HSE06 hybrid DFT run on bixbyite O₃Y₂, V_O-Ca_Y complex, charge 0, spin 1/2, on the Y site with 6 O at a mean 2.28 Å, about C1 symmetry, nucleus: Y with 5 O at 2.17 to 2.31 Å, 3.71 Å from the atom with the most spin (remark: the isotropic part lacks core polarization) finished: principal ⁸⁹Y hyperfine value (smallest in size) = -22.9 MHz, principal ⁸⁹Y hyperfine value (middle in size) = -23.1 MHz, principal ⁸⁹Y hyperfine value (largest in size) = -35.4 MHz